{"compound": "BaPbW₂O₆", "space_group": "Fm3̄m, no. 225", "method": "GGA-PBEsol", "computed energy band gap [eV]": 0.0}
{"compound": "Ca₂Au₂AsP", "space_group": "Cm, no. 8", "method": "DFT-LDA", "computed energy band gap [eV]": 0.0}
{"compound": "K₃H₂F", "space_group": "Immm, no. 71", "system": "1.5 GPa", "method": "DFT-LDA", "computed energy band gap [eV]": 3.4}
{"compound": "IrRhPt₁₀", "space_group": "I4/mmm, no. 139", "system": "4.5 GPa", "method": "LDA (VWN)", "computed energy band gap [eV]": 0.0}
{"compound": "Au₄H₄SeS₃", "space_group": "Cm, no. 8", "system": "-0.8% equibiaxial strain in (100)", "method": "r2SCAN+D3(BJ)", "computed energy band gap [eV]": 1.8}
{"compound": "Mg₅ZnS₂Te₄", "space_group": "Cm, no. 8", "method": "PBEsol+U", "computed energy band gap [eV]": 1.6}
{"compound": "Au₃AgZn₄", "space_group": "R3̄m, no. 166", "method": "r2SCAN+D3(BJ)-ATM+SOC", "computed energy band gap [eV]": 0.0}
{"compound": "Zr₅Co", "space_group": "P4/mmm, no. 123", "system": "[100]–[001] shear strain: +1.5%", "method": "GGA-PBEsol", "computed energy band gap [eV]": 0.0}